Computed values

compound & functional & remark & thermodynamic threshold (T = 0 K) [eV] \\
\hline
gas-phase dissociative electron attachment e⁻ + BMe2 → BMe + CH3⁻ & ωB97M-V//ωB97X-D3(BJ) & not checked against measurements & 3.07 \\